compound	symmetry	case	theory	remark	substitution energy E_sub [eV]
Mg3ZnSi2O8	No. 164	Ga on the Si site, 1 in 6	r²SCAN	-	5.66
GeBi2Te4	No. 166	Ti on the Bi site, 1 in 8	LDA	doubtful: it includes the strain energy of another functional's geometry	-0.38
Sc3HfPd4	No. 166	Zr on the Hf site, 1 in 4	HSE	-	0.09
kawazulite (Bi2Te2Se)	-	Si on the Bi site, 1 in 14	rev-vdW-DF2	doubtful: it includes the strain energy of another functional's geometry	1.33
MnP4	No. 9	As on the P site (site 8 of 8), 1 in 32	PET-OMat-S (machine-learned potential)	-	0.76
Hf2Sn2S5Se3	No. 6	Sb on the S site (site 2 of 5), 1 in 10	PET-OMat-S+D3(BJ) (machine-learned potential)	-	3.11
Sr2MgAu3Al4	C222	Tl substituting for Al (site 1 of 3), 1 in 12	PET-OMAD-S (machine-learned potential)	-	1.02
L12 Ni3Ge	-	Sc on the Ni site, 1 in 24	GGA-PBEsol	-	0.00
beta-MoSi2	-	Rh on the Si site, 1 in 18	HSE	-	1.16
Ba2SrNBi	P2/m	Sn substituting for Bi, 1 in 6	r2SCAN+D3(BJ)-ATM	doubtful	1.27
La3SbO3	P-1	Ge substituting for Sb, 1 in 4	r2SCAN+D3(BJ)	doubtful	1.61
ZrPd6In	P4/mmm	Sc substituting for Zr, 1 in 4	r²SCAN	-	0.15
CdZn6O7	No. 44	Al on the Zn site (site 3 of 3), 1 in 12	r2SCAN+D4	-	-3.25
Hf4AuGaN2	No. 187	Ge on the Ga site, 1 in 4	HSE	-	0.00
LaPd4Ag2	No. 139	In on the Ag site, 1 in 8	r2SCAN+D3(BJ)-ATM	-	-1.30
ScMnRh2	No. 123	Ag on the Rh site, 1 in 16	r²SCAN	-	1.17
Th3P4	No. 220	Se on the P site, 1 in 16	GGA-PBEsol	-	-0.62
FeNbGe2	P4/nmm	Mo substituting for Nb, 1 in 8	GGA-PBEsol	-	0.98
Zr7C2N5	No. 2	O on the N site (site 1 of 3), 1 in 10	GGA-PBEsol	-	-1.64
Zr5Sb3Se	No. 193	S on the Se site, 1 in 4	SOGGA	-	-1.05
LaCu4In	F-43m	Ba substituting for La, 1 in 4	r2SCAN+D3(BJ)-ATM	-	1.69
LaGaAl	No. 194	Ge on the Al site, 1 in 8	GGA-PBEsol	-	-0.76
CaAl2O4	No. 11	Br on the O site (site 3 of 4), 1 in 16	GGA-PBEsol	-	7.27
W3B2	No. 127	Ga on the B site, 1 in 12	GGA-PBEsol	-	2.45
RbCrCl3	No. 15	Sb on the Cr site (site 2 of 2), 1 in 8	GGA-PBEsol	not the ground state	1.49
Pd2NiAg3Sn2	No. 6	Pt on the Pd site (site 2 of 2), 1 in 8	MACE-MPA-0 (machine-learned potential)	-	0.12
Ta5Si3	No. 69	Cd on the Ta site (4-fold site), 1 in 20	r2SCAN+SOC	doubtful: it includes the strain energy of another functional's geometry	3.41
MgLa2SnO6	No. 148	Ba on the La site, 1 in 6	PET-OMat-S (machine-learned potential)	-	3.44
ScInTe3	No. 9	Lu on the Sc site, 1 in 6	PET-OMat-S (machine-learned potential)	doubtful: it includes the strain energy of another functional's geometry	-0.29
BaNb4O6	No. 65	C on the O site (4-fold site), 1 in 18	HSE	doubtful: it includes the strain energy of another functional's geometry	5.07
InGa3	No. 99	Mg on the In site, 1 in 8	PBEsol+D3	doubtful: it includes the strain energy of another functional's geometry	-0.53
B2 TiRu	Pm-3m	Sn substituting for Ti, 1 in 16	r2SCAN+rVV10	doubtful: it includes the strain energy of another functional's geometry	0.86